Simulation summary

Calculations on HfMn2Si2Zr (space group No. 189) with SevenNet-l3i5 (machine-learned potential) (remark: without LO-TO splitting) yield a maximum zone-center phonon frequency (no LO-TO splitting) of 384 cm^-1.
Calculations on N2VW (space group No. 164) (in the CrWN2 lattice) with GGA-PBEsol (remark: without LO-TO splitting) yield a maximum zone-center phonon frequency (no LO-TO splitting) of 677 cm^-1.